Computed values

Within LDA, S substituting for C (site 1 of 4) in Si2C (space group Cm) (1 in 12) is found to have a density of states within about 0.4 eV of the Fermi level of 0.072 states/eV per atom.
Ge incorporated on the Al sublattice (Ge$_{Al}$) (site 2 of 3) in SrGa$_{2}$Al$_{6}$ (space group P4/mmm, No. 123) (substituted fraction x = 1/24) was studied in WC, where its density of states within about 0.4 eV of the Fermi level equals 0.435 states/eV per atom.
Within r2SCAN, a neutral F interstitial in Sn6GeSi5 (space group Pm) (24-atom cell) is found to have a density of states within about 0.4 eV of the Fermi level of 0.177 states/eV per atom.
Within HISS, Au$_{3}$In$_{2}$Sb (space group Cmcm, No. 63) is found to have a density of states within about 0.4 eV of the Fermi level of 0.294 states/eV per atom.
Cr3Si-type Nb$_{3}$Pt was studied in r2SCAN+rVV10+SOC (remark: doubtful: the average over energy may be far from the value at the Fermi level itself, and can even change the other way), where its density of states within about 0.4 eV of the Fermi level equals 1.043 states/eV per atom.
Cl substituting for B in Mg2Rh5GaB2 (space group P4/mbm) (1 in 8) was studied in mBEEF, where its density of states within about 0.4 eV of the Fermi level equals 0.276 states/eV per atom.
Within HSE06, IrCo$_{3}$Si$_{2}$ (space group Pmc2$_{1}$, No. 26) is found to have a density of states within about 0.4 eV of the Fermi level of 0.215 states/eV per atom, a spin polarisation near the Fermi level of 0.77 % and a largest spin moment on one atom of 1.805 μB.
The neutral C interstitial (C$_{i}$) in Y$_{4}$SnBi$_{2}$ (space group I$\bar{4}$2d, No. 122) (calculated in a cell of 28 atoms) was studied in r2SCAN, where its density of states within about 0.4 eV of the Fermi level equals 0.699 states/eV per atom.
A neutral Nb antisite on the Ti site (Nb$_{Ti}$) (site 3 of 3) in Zr$_{2}$Ti$_{3}$NbN$_{6}$ (space group P3m1, No. 156) (calculated in a cell of 48 atoms) was studied in r2SCAN+D3(BJ)-ATM (remark: doubtful: the cells may differ in a second way, such as a distortion that only some of them made, so their differences needn't come from the stated change), where its density of states within about 0.4 eV of the Fermi level equals 0.372 states/eV per atom.
Rh substituting for Co in CoPdP (space group P4/nmm) (1 in 8) was studied in AM05, where its density of states within about 0.4 eV of the Fermi level equals 0.297 states/eV per atom.
Within rev-vdW-DF2, La4CuZn (space group P4/mmm) is found to have a density of states within about 0.4 eV of the Fermi level of 1.194 states/eV per atom.
Within vdW-DF-cx, LaCoIn$_{5}$ (space group P4/mmm, No. 123) is found to have a density of states within about 0.4 eV of the Fermi level of 0.489 states/eV per atom.
Within PBEsol, Ir incorporated on the Co sublattice (Ir$_{Co}$) in FeCo$_{2}$Ga (space group Fm$\bar{3}$m, No. 225) (substituted fraction x = 1/16) is found to have a density of states within about 0.4 eV of the Fermi level of 0.517 states/eV per atom, a spin polarisation near the Fermi level of -15.84 %, a net spin moment of the cell of 39.92 μB and a largest spin moment on one atom of 2.797 μB.
Within MS-B86bl, Sr$_{3}$Al$_{2}$SnO$_{9}$ (space group P$\bar{3}$m1, No. 164) is found to have a density of states within about 0.4 eV of the Fermi level of 0.578 states/eV per atom.
Cu2CdSnSe2Te2 (space group Fmm2) was studied in MS0, where its density of states within about 0.4 eV of the Fermi level equals 0.132 states/eV per atom.
A neutral O interstitial in La2AsSe (space group R-3m) (28-atom cell) was studied in PBEsol, where its density of states within about 0.4 eV of the Fermi level equals 0.337 states/eV per atom.